DFT results

HSE06 on r2SCAN geometries run on non-crystalline In2O3, In atom (neighbours O at 2.09, 2.11, 2.21, 2.23, 2.30 and 2.42 Å; nearest metal In at 3.06 Å; 4.39 Å from the defect) at an O vacancy holding one H (charge 0; as H on metal; the missing O was bonded to 4 In; nearest metals In at 2.4 Å, In at 2.5 Å, In at 2.5 Å, In at 2.5 Å and In at 2.6 Å) (remark: not checked against measurements; a learned potential made the glass; it may ionize in a larger cell; this method's Ga and In couplings were 30 to 70% too small in two measured radicals; the isotropic part lacks core polarization; this form is never the stable one in HSE06) finished: a_iso(¹¹⁵In) = 78.8 MHz, smallest-magnitude principal value of the ¹¹⁵In hyperfine tensor = 76.0 MHz, ¹¹⁵In HFCC (intermediate-magnitude principal component) = 76.2 MHz, principal value of A(¹¹⁵In) with the largest magnitude = 84.4 MHz
ωB97M-V/SMD//B3LYP-D4 run on Al-P bond oxidation in an aqueous medium with H2O2 as the oxidizing agent (AlP represented by an AlCl2(H2O)-PH2 cluster), 3 further explicit waters, etchant at 1 mol/L, multistep oxidation (remark: this method missed its lab check; probably too high, as this functional overestimates saddles with a long O-O bond; includes the metal's uptake of water; the metal may hold too few waters) finished: electronic energy of the fourth transition state relative to the separated reactants (P-O forms, Al-P breaks, O-O breaks and 2 H transfers) = -44.8 kJ/mol
RPBE//rev-vdW-DF2 run on SiFI_ads → SiI_ads + F_ads on silicon-terminated Mo5Si3(110) (remark: not checked against measurements) finished: ΔrE for separately adsorbed species = 0.25 eV
rev-vdW-DF2 run on the reaction Ru(cymene)(chd)* + O* → Ru(cyclo[CH2CHCHCHCHCH])(cymene)* + OH* on Ru(0001) precovered with 5.0 O per nm², 1.59 nm² cell, chd: 1,3-cyclohexadiene, cymene: p-cymene (remark: this method missed its lab check on clean surfaces' barriers; the clean surface's cell may differ in width) finished: ΔEa,app (covered − clean), with gas-phase reference states = 0.29 eV
rev-vdW-DF2 run on clean (110) facet of NiAl, ordered monolayer of the amine C8H19N (R-NH2 → RNH2*, R = octyl), 4.33 molecules per nm², 1 per cell (remark: this kind of calculation missed its lab check) finished: monolayer thickness d between the uppermost atoms of the uncoated substrate and of the molecules, neglecting H = 10.7 Å
r2SCAN+rVV10 run on trigonal tin disulfide (P-3m1), (0001) surface, 1T polytype, 17.9 Å slab, relaxed in the 1×1 cell, cut between atomic planes 3.03 Å apart, with S outermost on both sides (remark: may be a surface state) finished: binding energy of the highest occupied state relative to the vacuum level = 7.10 eV
rev-vdW-DF2 run on Ir(EtCp)(cod) adsorbed on Ir(211) precovered with 5.5 H per nm², 1.82 nm² cell, cod: 1,5-cyclooctadiene (remark: this method missed its lab check on clean surfaces; an adsorbate's ring lies on the surface, and has nearly left its metal) finished: adsorption energy (negative values indicate binding) = -2.96 eV, ΔE_ads relative to the clean surface (positive = weaker adsorption) = 1.39 eV
r2SCAN+rVV10//rev-vdW-DF2 run on reaction Al(C2H5)3* → Al(C2H5)2* + C2H5* on Al-terminated γ-TiAl(110) precovered with 17.5 F per nm², 1.37 nm² cell (remark: the same calculation in rev-vdW-DF2 missed its lab check on clean surfaces' barriers; the surface itself rearranges; the layer has a lower arrangement that the search missed; the barrier may be too high, as the path starts above the reactants' lowest state; the search may have missed a lower arrangement of the layer; may include a further rebuilding of the surface; the slab's lower magnetic state isn't used) finished: energy barrier for the surface reaction from the adsorbed initial state = 0.64 eV
LC-ωPBE-D3(BJ)/SMD//B3LYP-D4 run on aqueous oxidation of the Si-As bond of SiH2(OH)-AsH2 (a cluster model of arsenic-doped silicon) by H2O2 with NH3, 3 further explicit waters, etchant at 1 mol/L, its parts already together, multistep oxidation (remark: this method missed its lab check) finished: ΔGRC relative to isolated reactants (T = 25 °C) = 20.6 kJ mol⁻¹, first transition-state free energy with respect to infinitely separated reactants (silicon–oxygen bond formation and hydrogen transfer, 25 °C) = 49.5 kJ mol⁻¹, G_rel of the intermediate (adduct, 25 °C, separated reactants as reference) = 36.0 kJ mol⁻¹, Gibbs free energy of TS2 (As–O bond formation, Si–As and O–O bond cleavage, H transfer) relative to the separated reactants at 25 °C = 76.1 kJ mol⁻¹, free energy of the product complex with respect to the isolated reactants at 25 °C = -363.5 kJ mol⁻¹
r2SCAN on r2SCAN+rVV10 geometries run on hydroxylated monoclinic HfO2 (001) facet with 7.6 μ-OH groups per nm², surface O atom (bonded to 2 Hf; accepting an H bond from N; 0.6 Å below the adsorbate-free surface's top heavy atom) beside reacted Zr(NMe2)4 (turned into C8H26N4Zr (with H2 from the slab, on O)), coverage 0.95 per nm² (remark: other products may be lower) finished: initial-state Bader charge of O (no core hole) = -1.30 e, Bader charge on O in the core-hole state, including the charge of the hole = -0.78 e
PBEsol on r2SCAN geometries run on bare silicon (100) with p(2×2) dimer buckling, one impact of a neutral 25 eV F atom, incident along the normal, on a line that passes 1.79 Å from Si at the top and 0.84 Å from Si 1.4 Å below the top, slab at 0 K, at the moment of the greatest force on the projectile (remark: not checked against measurements; one trajectory, not a mean) finished: system potential energy measured from that of the unperturbed target and the free projectile = 4.62 eV
HSE06 run on an In vacancy near the interface of Al2O3 on cation-terminated In0.5Ga0.5As(001), 6.4 Å into the In0.5Ga0.5As from interface 2, the lower cation-terminated (001) face of In0.5Ga0.5As against Al2O3, at a site bonded to 4 As (remark: one site in one model; the defect moves or rebonds away from this site) finished: integrated spin density in charge state +3 = 0.00 μ_B, R_min(As-As) across the vacancy (charge +3) = 2.47 Å
scalar-relativistic r2SCAN run on isolated neutral Lu–Re diatomic system, lowest electronic state found finished: E(HOMO) at a distance of 1.5 Å = -3.41 eV, E(HOMO) at a distance of 1.6 Å = -3.13 eV, E(HOMO) at a distance of 1.8 Å = -3.64 eV, E(HOMO) at a distance of 2 Å = -3.70 eV, E(HOMO) at a distance of 2.2 Å = -3.81 eV
RPBE//r2SCAN+rVV10 run on F adsorbed on clean Pd(111), coverage 1.3 nm⁻², reaction 1/2 F2(g) → F(surface), 0.79 nm² cell (remark: r2SCAN+rVV10 missed its lab check; its electronic state is in doubt; r2SCAN+rVV10's magnetism here may be an artefact) finished: integral reaction energy at this coverage, averaged from zero coverage = -1.76 eV
r2SCAN on r2SCAN+rVV10 geometries run on 2H-MoTe2 (P63/mmc) with As on 1% of the Te sites (2.6×10²⁰ cm⁻³), bulk layered crystal, periodic array of neutral dopants, at the undoped r2SCAN+rVV10 lattice, no spin-orbit coupling (remark: not checked against measurements) finished: μ(As) = 0.01 μ_B, local magnetic moment on the neighbors of As = 0.04 μ_B
r2SCAN+rVV10 run on amorphous SiO2 with 4.1 OH per nm², band of the O-H stretch of hydrogen-bonded OH bonded to Si (the lower in wavenumber of 2 such; one mode per cell) at the reacting site before the step O-H* + (O)2Hf(C5H5)(NMe2)* → (O)3Hf(C5H5)* + HNMe2 (earlier: HfCp(NMe2)3 binds at O-H and loses NMe2 as HNMe2, then the grafted group loses NMe2 as HNMe2 to another O-H), 1.5 nm² cell (remark: such values missed their lab check in r2SCAN+rVV10; one small patch, and a learned potential made the glass; rough for a hydrogen-bonded group) finished: anharmonic wavenumber estimated from a Morse potential = 3156 cm^-1